Computed values

At the r2SCAN+rVV10 + harmonic transition-state theory on rescaled r2SCAN geometries and vibrations level, Br migration by the interstitial mechanism in Cu [Fm-3m] (on the way Br takes a site of Cu and pushes that atom out, under 1 bar of Br2, as if the solution stayed dilute and no compound formed) (remark: not checked against measurements; the small cell strains the interstitial, raising its energy; the small cell strains the saddle, raising its energy; one saddle of the network is mostly a move of host atoms, with an assumed prefactor; one hop wasn't confirmed by a DFT saddle, so a barrier may be higher) shows a log₁₀[Φ/(atoms m⁻¹ s⁻¹)] at 100 °C of -62.6, a log₁₀[Φ/(atoms m⁻¹ s⁻¹)] at 400 °C of -26.6 and a log₁₀[Φ/(atoms m⁻¹ s⁻¹)] at 800 °C of -9.9.
At the PBEsol + harmonic transition-state theory on rescaled r2SCAN geometries and vibrations level, diffusion of interstitial Cl in CMo₂ [Pbcn] (∥ [001] (fastest axis), P_Cl₂ = 1 bar, hypothetical dilute solid solution with no compound formed) (remark: not checked against measurements; the lowest interstitial has a host atom off its site, which may take a high barrier to reach; in the undisturbed crystal it would dissolve less, bind to vacancies more strongly and perhaps move faster; the small cell strains the saddle, raising its energy; one saddle of the network is mostly a move of host atoms, with an assumed prefactor; reaching this path from the most stable site may cost more) shows a log₁₀[Φ/(atoms m⁻¹ s⁻¹)] at 100 °C of -56.8, a log₁₀[Φ/(atoms m⁻¹ s⁻¹)] at 400 °C of -24.0 and a log₁₀[Φ/(atoms m⁻¹ s⁻¹)] at 800 °C of -8.7.
According to PBEsol + harmonic transition-state theory on rescaled r2SCAN geometries and vibrations, P migration by the interstitial mechanism in TiC [Fm-3m] (at rest P takes a site of C and pushes that atom out, under 1 bar of P2, as if the solution stayed dilute and no compound formed) (remark: not checked against measurements; the lowest interstitial has a host atom off its site, which may take a high barrier to reach; in the undisturbed crystal it would dissolve less, bind to vacancies more strongly and perhaps move faster; a lower path may have been missed; reaching this path from the most stable site may cost more) has a log₁₀[Φ/(atoms m⁻¹ s⁻¹)] at 100 °C of -68.8, a log₁₀[Φ/(atoms m⁻¹ s⁻¹)] at 400 °C of -30.2 and a log₁₀[Φ/(atoms m⁻¹ s⁻¹)] at 800 °C of -12.3.
According to r2SCAN + harmonic transition-state theory, diffusion of interstitial O in N₅Ta₄ [I4/m] (∥ [001] (fastest axis), P_H₂O = P_H₂ = 1 bar, dilute behavior assumed, formation of compound phases excluded) (remark: not checked against measurements) has a log₁₀[Φ/(atoms m⁻¹ s⁻¹)] at 100 °C of -46.0, a log₁₀[Φ/(atoms m⁻¹ s⁻¹)] at 400 °C of -16.5 and a log₁₀[Φ/(atoms m⁻¹ s⁻¹)] at 800 °C of -2.7.
At the r2SCAN + harmonic transition-state theory level, S migration by the interstitial mechanism in TiSi2 [Cmcm] (on the way S takes a site of Si and pushes that atom out, in the fastest direction, along [001], under 1 bar of S2, as if the solution stayed dilute and no compound formed) (remark: not checked against measurements; an unconverged hop may be higher) shows a log₁₀[Φ/(atoms m⁻¹ s⁻¹)] at 100 °C of -52.4, a log₁₀[Φ/(atoms m⁻¹ s⁻¹)] at 400 °C of -21.3 and a log₁₀[Φ/(atoms m⁻¹ s⁻¹)] at 800 °C of -6.8.
According to r2SCAN + harmonic transition-state theory, diffusion of interstitial P in AlCo [Pm3̄m] (p(PH₃) = p(H₂) = 1 bar, assuming a dilute solution and no compound formation) (remark: not checked against measurements; run without spin, though r2SCAN would give the crystal moments; the small cell strains the interstitial, raising its energy; the small cell strains the saddle, raising its energy) has a log₁₀[Φ/(atoms m⁻¹ s⁻¹)] at 100 °C of -64.5, a log₁₀[Φ/(atoms m⁻¹ s⁻¹)] at 400 °C of -25.6 and a log₁₀[Φ/(atoms m⁻¹ s⁻¹)] at 800 °C of -7.4.
According to r2SCAN + harmonic transition-state theory, diffusion of interstitial F in CW₂ [P3̄1m] (along the fastest axis, parallel to the (001) plane, HF and H₂ partial pressures of 1 bar each, dilute-solution approximation, compound formation neglected) (remark: not checked against measurements; reaching this path from the most stable site may cost more) has a log₁₀[Φ/(atoms m⁻¹ s⁻¹)] at 100 °C of -36.5, a log₁₀[Φ/(atoms m⁻¹ s⁻¹)] at 400 °C of -12.4 and a log₁₀[Φ/(atoms m⁻¹ s⁻¹)] at 800 °C of -1.1.
At the RPBE + harmonic transition-state theory on rescaled r2SCAN geometries and vibrations level, diffusion of interstitial S in Ni₂Si [Pnma] (∥ [010] (fastest axis), P_S₂ = 1 bar, hypothetical dilute solid solution with no compound formed) (remark: not checked against measurements; the small cell strains the interstitial, raising its energy; the small cell strains the saddle, raising its energy; an unconverged hop may be higher) shows a log₁₀[Φ/(atoms m⁻¹ s⁻¹)] at 100 °C of -34.5, a log₁₀[Φ/(atoms m⁻¹ s⁻¹)] at 400 °C of -11.6 and a log₁₀[Φ/(atoms m⁻¹ s⁻¹)] at 800 °C of -1.0.
According to r2SCAN + harmonic transition-state theory, diffusion of interstitial S in NTi₂ [P4₂/mnm] (S on the N site with that atom kicked out in the ground state, along the fastest diffusion direction, [001], at 1 bar S₂, assuming a dilute solution and no compound formation) (remark: not checked against measurements; the lowest interstitial has a host atom off its site, which may take a high barrier to reach; in the undisturbed crystal it would dissolve less, bind to vacancies more strongly and perhaps move faster; one saddle of the network is mostly a move of host atoms, with an assumed prefactor; reaching this path from the most stable site may cost more; beyond the dilute limit, so only a formal value) has a log₁₀[Φ/(atoms m⁻¹ s⁻¹)] at 100 °C of 17.5, a log₁₀[Φ/(atoms m⁻¹ s⁻¹)] at 400 °C of 17.2 and a log₁₀[Φ/(atoms m⁻¹ s⁻¹)] at 800 °C of 17.1.
According to RPBE + harmonic transition-state theory on rescaled r2SCAN geometries and vibrations, N migration by the interstitial mechanism in MoP [P-6m2] (in the fastest direction, within the (001) plane, under 1 bar each of NH3 and H2, as if the solution stayed dilute and no compound formed) (remark: not checked against measurements) has a log₁₀[Φ/(atoms m⁻¹ s⁻¹)] at 100 °C of -49.4, a log₁₀[Φ/(atoms m⁻¹ s⁻¹)] at 400 °C of -16.8 and a log₁₀[Φ/(atoms m⁻¹ s⁻¹)] at 800 °C of -1.5.
According to RPBE + harmonic transition-state theory on rescaled r2SCAN geometries and vibrations, diffusion of interstitial B in NbSi₂ [P6₂22] (along the fastest axis, parallel to the (001) plane, B₂H₆ and H₂ partial pressures of 1 bar each, dilute-solution approximation, compound formation neglected) (remark: not checked against measurements; beyond the dilute limit, so only a formal value) has a log₁₀[Φ/(atoms m⁻¹ s⁻¹)] at 800 °C of 13.9.
According to PBEsol + harmonic transition-state theory on rescaled r2SCAN geometries and vibrations, I migration by the interstitial mechanism in HfN [Fm-3m] (at rest I takes a site of N and pushes that atom out, under 1 bar each of HI and H2, as if the solution stayed dilute and no compound formed) (remark: not checked against measurements; the lowest interstitial has a host atom off its site, which may take a high barrier to reach; the small cell strains the interstitial, raising its energy; the small cell strains the saddle, raising its energy; a lower path may have been missed; reaching this path from the most stable site may cost more) has a log₁₀[Φ/(atoms m⁻¹ s⁻¹)] at 100 °C of -220.1, a log₁₀[Φ/(atoms m⁻¹ s⁻¹)] at 400 °C of -114.4 and a log₁₀[Φ/(atoms m⁻¹ s⁻¹)] at 800 °C of -65.2.